Crystal	Space group	Case	Functional	Remark	Result
lanthanum iodide (LaI₃)	No. 63	at 600 K	r2SCAN+rVV10	-	lattice component of thermal conductivity (κ_l) 0.71 W/m·K; lattice thermal conductivity κ_pure of isotopically pure material 0.71 W/m·K; κ_L at 100 nm grain size 0.62 W/m·K; phonon thermal diffusivity D_ph 0.67 mm²/s; C_V per unit volume 1.06 MJ/(m³ K); heat-capacity-weighted mean anharmonic linewidth relative to frequency (%) 5.3
Ca1 Fe1 O6 Te1	No. 149	-	r2SCAN+U and PBEsol+U	signs depend on the cell's orientation	d14 -4.8 pC/N; d22 -5.0 pC/N
Ba1 C2 O6 Sr1	No. 15	-	DFT-r2SCAN	-	wavenumber ν̃ of the most intense IR line 1399 1/cm; maximum IR mode intensity 2856 km/mol; ΣI_IR 6793 km/mol; wavenumber of the highest-lying longitudinal polar phonon 1548 1/cm
YCu2O4	I41/a	-	DFT-r2SCAN	-	average on-site IFC (Y) 200 N/m; average on-site IFC (Cu) 318 N/m; average on-site IFC (O) 202 N/m